Formula, Space group, Case, Functional, Remark, Result
tetragonal titanium aluminide, "P4/mmm, tetragonal", "O atoms randomly occupying interstitial sites, concentration of 11.8 per 100 host sites, no thermal vibrations, isotropic average", PBEsol + Kubo-Greenwood, not checked against measurements, electrical resistivity in the T → 0 limit 107 μΩ-cm; specific residual resistivity of the defects ρ0/c 9.1 μΩ cm per % of sites
an isolated pair of neutral P and Ge atoms, -, "lowest electronic state found, the interaction energy over the bare nuclei's repulsion", scalar-relativistic r2SCAN, not checked against measurements, screening function at r = 1.1 Å 0.00754; screening function at r = 1.2 Å 0.00525; screening function at r = 1.3 Å 0.00347; screening function at r = 1.4 Å 0.00209; screening function at r = 1.5 Å 0.00105; screening function at r = 1.6 Å 0.000287
the second intermediate in the aqueous cleavage of the B-N bond of B(OH)2-NHBH2 (a cluster model of boron nitride) by HF2⁻, -, "3 further explicit waters, etchant at 1 mol/L, associative path; at this point: adduct", B3LYP-D4/C-PCM, -, B–N distance to the leaving group 1.726 Å; B–F bond distance (new bond) 1.435 Å; angle between the newly bound group and the leaving group at the reaction center 102 deg
gaseous TaOCl⁻, -, "doublet, anion of: chlorooxotantalum", ωB97X-D3(BJ), -, Hirshfeld charge of the tantalum atom -0.13 e; Hirshfeld charge of the oxygen atom -0.50 e; Hirshfeld charge of the chlorine atom -0.37 e; unpaired spin population on tantalum from Hirshfeld analysis 0.99; unpaired spin population on oxygen from Hirshfeld analysis -0.02; unpaired spin population on chlorine from Hirshfeld analysis 0.03
gas-phase reaction GeH3Ph → GeH2 + C6H6, -, -, PBE0-D3(BJ), not checked against measurements, enthalpy of activation at 298 K (one step) 224.8 kJ/mol; activation entropy ΔS‡ at T = 298 K and p = 1 bar for a single step -6 J/(mol K)
gas-phase bond fission of GaCl2Br yielding GaCl2 + Br, -, -, r2SCAN-D4//ωB97X-D3(BJ), not checked against measurements, bond cleavage energy at 0 K 3.53 eV
NbBr5* + SiCl3* → NbBr4* + SiBrCl3* step on the (10-12) surface of NbSi2 with Si termination, -, -, r2SCAN+rVV10//rev-vdW-DF2, the same calculation in rev-vdW-DF2 missed its lab check; further bonds break past the saddle, transition-state energy relative to the separately adsorbed reactants 1.10 eV
gaseous MoCp(allyl)(CO), -, name: (allyl)(carbonyl)(cyclopentadienyl)molybdenum, r2SCAN-D4//ωB97X-D3(BJ), not checked against measurements; a ground state's spin is unsure, vertical ionization energy 6.85 eV; adiabatic IP 6.27 eV; VEA 1.03 eV; adiabatic electron affinity 1.40 eV
Al(C2H5)2* + CuI* → Al(C2H5)2I* + Cu* on θ-CuAl2(001) (Al termination), -, -, harmonic transition-state theory on optB88-vdW//rev-vdW-DF2, the same calculation in rev-vdW-DF2 missed its lab check on barriers, "log10 of the forward rate constant in s⁻¹ at 200 °C, per site at unit coverages 5.8; log10 of the forward rate constant in s⁻¹ at 300 °C, per site at unit coverages 6.9; log10 of the forward rate constant in s⁻¹ at 400 °C, per site at unit coverages 7.6"
reaction Mo(N(CH3)2)2* + O* → Mo(CH3NCH2)(N(CH3)2)* + OH* on Mo(110), -, -, r2SCAN+rVV10//rev-vdW-DF2, the same calculation in rev-vdW-DF2 missed its lab check, transition-state energy relative to the separately adsorbed reactants 1.55 eV
reaction ScCp2* → Sc(cyclo[CCHCHCHCH])(Cp)* + H* on Al/Sc-terminated Al3Sc(111), -, -, harmonic transition-state theory on RPBE//rev-vdW-DF2, -, "log10 kf(200 °C) in s⁻¹ 4.6; log10 kf(300 °C) in s⁻¹ 6.1; log10 kf(400 °C) in s⁻¹ 7.1; log10 of the reverse rate constant in s⁻¹ at 300 °C, per site at unit coverages 2.7"
amorphous In-Ga-Zn oxide (In:Ga:Zn = 4:1:1), -, "Ga atom (bonded to 5 O; 3.75 Å from the defect) at an O vacancy (charge +2; the missing O was bonded to 3 In and 1 Ga; nearest metals Ga at 2.1 Å, In at 2.5 Å, In at 2.5 Å, In at 2.6 Å and Zn at 2.8 Å)", r2SCAN, such values missed their lab check; a learned potential made the glass, ⁷¹Ga quadrupole coupling C_Q (eQV_zz/h) 7.6 MHz; ηQ 0.59
amorphous Si3N4 with 4.3 NH2 and 4.3 NH per nm², -, "reaction N-H* + SiH2(NEt2)2 → N-SiH(NEt2)2* + H2 (SiH2(NEt2)2 = bis(diethylamino)silane), 2.33 nm² cell", r2SCAN+rVV10, one patch of a glass that a learned potential made; the slab has a lower form, atoms-in-molecules (AIM) charge of the reacting N atom at the transition state -2.20 e; atoms-in-molecules (AIM) charge of the reacting Si atom at the transition state 3.10 e
gas-phase dissociation AlMe(NH3) → Al(NH3) + CH3, -, -, B2GP-PLYP-D3(BJ)//ωB97X-D3(BJ), not checked against measurements; a structure keeps a stray imaginary mode, bond cleavage energy at 0 K 2.89 eV
gas-phase bond fission of TiO(OH)2 yielding Ti(OH)2 + O, -, -, ωB97M-V//ωB97X-D3(BJ), "not checked against measurements; unsure, as CCSD(T) disagrees", bond cleavage energy at 0 K 6.63 eV
bixbyite indium oxide, "Ia-3, cubic", "Mn_In, charge 0, spin 2, on the In site with 6 O at a mean 2.19 Å, about C2 symmetry, nucleus: Mn with 6 O at 1.93 to 2.30 Å, part of the defect and with the most spin", r2SCAN on HSE06 geometries, not checked against measurements, CQ(⁵⁵Mn) 16.8 MHz
the reaction TiBr2* → TiBr* + Br* on Al-terminated Al3Ti(110), -, -, optB88-vdW//rev-vdW-DF2, this method puts whole depositions too far uphill; the program warned about an electronic state, "surface reaction energy ΔE, each adsorbate in its own cell 0.59 eV"
polar orthorhombic Hf0.5Zr0.5O2 with Ti substituting for 6.25% of the cations, -, "stress-free, single Hf15Zr15Ti2O64 special quasirandom structure, lowest-barrier path found without constraints for polarization reversal in 32 formula units", LDA, not checked against measurements, ΔEsw (switching barrier) 50.6 meV per formula unit
α-quartz SiO2, P3221, "Cr on Si's site, in its lowest form at each charge", DD-r2SCAN, not checked against measurements, (1+/0) donor level above the valence band 2.29 eV; pressure coefficient of ε(+1/0) − EV 47 meV/GPa; d[EC − ε(+1/0)]/dP 82 meV/GPa
cubic diamond (carbon), -, "Co_i, net charge -1 e", r2SCAN, -, on-site IFC of Co (softest axis) 22.5 eV/Å²; intermediate principal value of the onsite force-constant tensor Φii of the cobalt atom 55.1 eV/Å²; largest eigenvalue of the on-site force-constant matrix of Co 55.1 eV/Å²
m-zirconia, -, "Cu_Zr, charge 0, spin 1/2, about C1 symmetry, nucleus: O with 3 Zr at 2.07 to 2.18 Å, 2.67 Å from the atom with the most spin", PBEsol on HSE06 geometries, -, ¹⁷O isotropic hyperfine coupling constant -3.98 MHz; ¹⁷O dipolar hyperfine coupling T (A∥ = a_iso + 2T) -7.19 MHz; e²qQ/h for ¹⁷O 0.95 MHz; site spin magnetisation (Voronoi-cell integration) 0.045 electrons
Sr3Hf2O7 (Ruddlesden-Popper), -, "(001) film at +2% biaxial strain, space group Cmc21, the ideal Ruddlesden-Popper cell's axes a ≤ b, single domain at 0 K and fixed strain", LDA, not checked against measurements, min. principal dielectric constant (static) 15.9; middle principal value of the diagonalised static permittivity tensor 25.4; maximum principal static relative permittivity 42.2
a 5-atom Ag cluster on Ir(111), -, unreacted with the surface, r2SCAN+rVV10, this method missed its lab check, energy of the heaped or upright form less the flat-lying form 0.60 eV
HF adsorbed on bare Cu(110), -, "coverage 0.93 per nm², intact", rev-vdW-DF2, the same calculation in r2SCAN+rVV10 missed its lab check, Ead (negative values indicate attraction to the surface) -0.24 eV
a (001) superlattice of perovskite SrTiO3 and BaZrO3, -, "3 and 1 cation planes in turn, stress-free, space group Pc, pseudocubic axes a ≤ b", LDA, "the same calculation in r2SCAN+rVV10 missed its lab check; the cell is polar, so this may be a frozen ferroelectric's response; omits the quantum motion that keeps real SrTiO3 non-polar", soft TO mode frequency for E ∥ a 135 cm^-1; b-axis soft-mode frequency 135 cm^-1; soft-mode frequency (E ∥ c) 154 cm^-1; fractional soft-mode contribution to ε_ion along a 0.12; fraction of the b-axis ionic permittivity due to the soft mode 0.12; fractional soft-mode contribution to ε_ion along c 0.33
gaseous RuF2(CO)2, -, name: dicarbonyldifluororuthenium, ωB97M-V//ωB97X-D3(BJ), a ground state's spin is unsure, singlet–triplet electronic energy gap (ET − ES) 0.13 eV
gaseous GaMe3(NCMe), -, name: (acetonitrile)trimethylgallium, ωB97M-V//ωB97X-D3(BJ), -, nitrogen 2p content of the orbital containing the added electron in the relaxed negative ion 36 %; carbon 2p content of the orbital containing the added electron in the relaxed negative ion 36 %; carbon 2s content of the orbital containing the added electron in the relaxed negative ion 12 %; hydrogen 1s content of the orbital containing the added electron in the relaxed negative ion 5 %; contribution from outside the free atoms' occupied shells to the extra electron's orbital in the optimised anion 10 %; root-mean-square (RMS) radius of the orbital occupied by the extra electron in the geometry-optimized anion 1.9 Å
reaction PbBr2(g) + e⁻ → PbBr⁺(g) + Br(g) + 2e⁻, -, -, B2GP-PLYP-D3(BJ)//ωB97X-D3(BJ), not checked against measurements, thermochemical threshold at 0 K 10.20 eV
rutile-structured TiO2 with Ti-site co-substitution of 1 Gd and 1 Ta per 8-f.u. supercell, -, "lowest-energy configuration in the search, zero-stress geometry, symmetry Cm, a ≤ b along the parent rutile axes", PBEsol, "not checked against measurements; the cell is polar, so this may be a frozen ferroelectric's response; its symmetry isn't settled; undoped rutile TiO2 comes out much too soft; includes local shifts around the defects", "ionic polarisation (point-charge model, formal valences) 7.8 μC/cm2"
RuO(CH2CHCHCH2)(a) → Ru(CH2CHCHCH2)(a) + O(a) on the Ru(10-15) facet, -, -, RPBE//rev-vdW-DF2, this method puts whole depositions too far uphill; a bond is so stretched that an adsorbate may be little more than its pieces, "surface reaction energy ΔE, each adsorbate in its own cell -0.50 eV"
intermediate that forms as the OH⁻ ion splits the Ga–P bond of an aqueous Ga(OH)2(H2O)-PH2 cluster used to model GaP, -, "6 further explicit waters, etchant at 1 mol/L, hydrolysis; at this point: with the bond broken and no new group other than water on the metal", B3LYP-D4/C-PCM, -, Ga–P distance to the leaving group 4.227 Å
reaction of aqueous NH3 with Si(SiH3)3-H (a cluster model of silicon) that breaks the Si-H bond, -, "direct reaction in 1 M etchant without forming an adduct, 3 extra explicit solvent waters", LC-ωPBE-D3(BJ)/SMD//B3LYP-D4, this method missed its lab check; the change with temperature is unreliable, log10 of the Eyring rate constant per bond (s⁻¹) at 80 °C and 1 M etchant -12.3